First-principles data

compound	symmetry	case	method	remark	result
WSe2 multilayer with 3 layers ordered AbA, CaC, AbA from bottom to top	-	sites lettered from the bottom, anions in capitals	rev-vdW-DF2 with spin-orbit coupling	not checked against measurements	valence band maximum relative to the vacuum above (at K) -5.076 eV; share of the valence band maximum on layer 1 from the bottom 49 %; share of the valence band maximum on layer 2 from the bottom 1 %; share of the valence band maximum on layer 3 from the bottom 49 %; conduction band minimum relative to the vacuum above (at 0.56 of the way from Γ to K) -4.096 eV; share of the conduction band minimum on layer 1 from the bottom 22 %
dissociation of adsorbed RuF into adsorbed Ru and F on Ru(0001) with 11.8 preadsorbed O atoms per nm²	-	1.02 nm² cell	rev-vdW-DF2	this method puts whole depositions too far uphill; the products may have a lower form, or attract	reaction energy (each species adsorbed separately) 1.08 eV
gaseous SiF2ClI⁻	-	doublet, anion of: chlorodifluoroiodosilane	ωB97X-D3(BJ)	-	Si-F distance (center to ligand) 1.622 Å; Si-Cl distance 2.200 Å; Si-I distance 2.732 Å; Cl-Si-F angle 98 degrees; Cl-Si-I angle 156 degrees; F-Si-F angle 103 degrees
CH2CHCH2 dissociation into CH2CH and CH2 on the Si-terminated (011) surface of PtSi (lattice axes b < a < c)	-	-	optB88-vdW//rev-vdW-DF2	the same calculation in rev-vdW-DF2 missed its lab check	activation barrier from the adsorbed reactant 1.95 eV
the aqueous conversion of [In(NH3)5(H2O)]³⁺ (octahedral, singlet) to [In(NH3)5]³⁺ (trigonal bipyramidal, singlet)	-	balanced by liquid water	r²SCAN-D4/SMD//B3LYP-D4 with no outer waters	not checked against measurements	standard Gibbs energy change at 25 °C 18.8 kJ/mol
gas-phase reaction AlMe3 + HF → AlMe2F + CH4	-	-	PBE0-D3(BJ)	-	reaction enthalpy at 298 K -188.4 kJ/mol; reaction entropy at 298 K and 1 bar 2 J/(mol K)
amorphous Al2O3 surface with an OH density of 7.2 nm⁻²	-	reaction PCl3 → PCl2* + Cl*, 1.11 nm² cell, gas at 10 Pa	transition-state theory on optB88-vdW//r²SCAN+rVV10	r2SCAN+rVV10 missed its lab check on sticking probabilities; a lower path may exist; includes a surface proton's move; one patch of a glass that a learned potential made; the slab has a lower form; with estimated vibrations	log10 of the rate constant of the reaction from the adsorbed state in s⁻¹ (250 °C) 2.4
aluminum arsenide	-	antimony-on-arsenic substitution (SbAs), neutral	PBEsol (partly with r²SCAN force constants) + T-matrix	not checked against measurements	resonant phonon-scattering frequency 2.1 THz
8-formula-unit anatase TiO2 cell containing 2 substitutional Al_Ti and 2 interstitial H_i	-	lowest arrangement found, stress-free, space group P21, the ideal anatase cell's axes a ≤ b	PBEsol	not checked against measurements	lattice constant a 3.709 Å; lattice constant b 3.709 Å; lattice constant c 9.637 Å; volume per formula unit 33.14 Å³; largest deviation of a cell angle from 90° 0.3 degrees
ordered Ge0.25Si0.75	P-4m2, #115	tellurium-on-germanium substitution (TeGe), an ordered alloy	DD-RSH-CAM	not converged with the cell's size; a less sure level; may be too deep; this method missed its lab check	transition level above valence band (+1/0) 0.84 eV; transition level below conduction band (+1/0) 0.06 eV
ZrO2 (polar orthorhombic, No. 29) doped with Sc and Nb on 6.25% and 6.25% of the cation sites respectively	-	stress-free, one quasi-random Zr28Sc2Nb2O64 cell, uniform polarization reversal through the tetragonal structure	HSE06 on r²SCAN+rVV10 geometries	-	theoretical band gap (at the transition state) 4.86 eV
gas-phase reaction ScCl2 → ScCl + Cl	-	-	ωB97M(2)//PBE0-D3(BJ)	not checked against measurements; a ground state's spin is unsure	bond dissociation enthalpy at 298 K 493.0 kJ/mol
diamond cubic Si	Fd-3m	Al on Si's site next to a vacancy of Si, charge 0, spin 1/2, about C2h symmetry	r²SCAN on HSE06 geometries	sensitive to the k-mesh	net spin on all the Al atoms 0.00 electrons; net spin on all the Si atoms 1.00 electrons
a-HfO2 on a-In3GaZn2O8	-	Hf atom (bonded to 6 O at 1.97 to 2.24 Å; 2.5 Å from the defect's centre; 0.6 Å into the amorphous HfO2 from the interface) at an O vacancy (charge +2; 1.6 Å into the amorphous In3GaZn2O8 from the interface) in a stack	HSE06 ΔSCF	atoms' shifts narrowly missed their lab check; one small model of the interface; includes a wider rearrangement of the stack; the frozen core made Hf's shifts 21% too large in test molecules	core-level Hf 4f binding-energy shift (relative to the mean line inside the amorphous HfO2 without the defect) 0.66 eV
gallium zinc oxide (amorphous, 1 Ga per 5 Zn)	-	Zn atom (neighbours O at 1.97, 1.98, 2.01 and 2.04 Å; H at 1.82 Å; nearest metal Zn at 2.82 Å; 1.82 Å from the defect) at interstitial H (charge 0; as H on metal; nearest metals Zn at 1.8 Å, Zn at 1.8 Å, Zn at 2.7 Å, Zn at 2.9 Å and Zn at 2.9 Å)	LAK on r²SCAN geometries	a learned potential made the glass; this form is never the stable one in HSE06	net s spin on the atom (in its PAW sphere) -0.011 electrons; net p spin on the atom (in its PAW sphere) -0.004 electrons; net d spin on the atom (in its PAW sphere) 0.079 electrons
gas-phase ion-pair formation e⁻ + V(NMe2)2 → V(NMe2)⁺ + NMe2⁻ + e⁻	-	-	B2GP-PLYP-D3(BJ)//ωB97X-D3(BJ)	not checked against measurements	thermochemical threshold energy at 0 K 8.86 eV
Mo(C6H6)2 on non-crystalline SiO2 with 2.1 O–SiMe3 and 2.1 OH per nm²	-	coverage 0.69 per nm², intact	r²SCAN+rVV10	one small patch, and a learned potential made the glass; the surface is metastable, as it has a lower form	deformation energy of the surface 0.22 eV; deformation energy of the adsorbate 0.05 eV; interaction energy of the deformed adsorbate and surface -1.16 eV; nonlocal dispersion term of the adsorption energy -0.65 eV
isolated neutral N–Bi diatomic system	-	lowest electronic state found, relative to the separate atoms	scalar-relativistic CCSD(T)	not checked against measurements	interaction energy (0.7 Å apart) 318.2 eV
hydroxylated monoclinic HfO2(-111), with 2.3 terminal OH and 2.3 bridging OH per nm²	-	C atom (in C3H9Si; bonded to 3 H and Si; one of 3 alike) of reacted SiMe3(OMe) (split into C3H9Si (on O) and CH3O (on Hf)), coverage 0.76 per nm²	HSE06 ΔSCF on r²SCAN+rVV10 geometries	its lab check passed, but had no case like this; other products may be lower	core-level C 1s binding energy (from the vacuum level of the adsorbate-free surface, calibrated to one measured line) 289.35 eV
gas-phase ion-pair formation e⁻ + SeMe(vinyl) → SeMe⁻ + C2H3⁺ + e⁻	-	-	PBE0-D3(BJ)//ωB97X-D3(BJ)	not checked against measurements	thermochemical threshold energy at 0 K 10.17 eV
dissociation of adsorbed SiH3CH2CHCH2 into adsorbed SiH2CH2CHCH2 and an adsorbed H atom on Si-terminated IrSi(011) (axes b < a < c)	-	-	r²SCAN+rVV10//rev-vdW-DF2	the same calculation in rev-vdW-DF2 missed its lab check; a pose with a barely broken bond is lower; it probably has a faster way to split	activation barrier from the adsorbed reactant 0.21 eV
YF3 (010)	-	reaction Y* + 3 F* + HNMe2(g) → Y vacancy + YF2(NMe2)(g) + HF(g) at a top Y atom (originally bonded to 8 F), 1.66 nm² cell	ωB97M-V//r²SCAN+rVV10	r2SCAN+rVV10 missed its lab check on which materials etch	overall reaction energy per atom removed 8.07 eV
O interstitial in amorphous In-Ga-O (In:Ga = 1:2)	-	at a site where it rests at charge 0 as a peroxide ion, with O bonded to Ga at 1.83 Å, In at 2.26 Å, and O bonded to In at 2.14 Å, In at 2.45 Å, Fermi level at the conduction band minimum, against ½O2	HISS	a learned potential made the glass; not checked against measurements, and a related check on crystals missed; one site in one model; includes a lasting rearrangement of the glass	formation energy (charge -2) -2.20 eV
OSG (SiCOH) with one methyl group per Si atom (modeled as Si22C22O33H66)	-	one N2 molecule, at one cell's lowest site, centred 2.16 Å from the nearest atom of the undisturbed glass, closest contact N to H 2.58 Å	PBE0-D3(BJ) on r²SCAN+rVV10 geometries	not checked against measurements; the glass is a bond-switching model	solution energy (from the free gas, negative if bound) -0.15 eV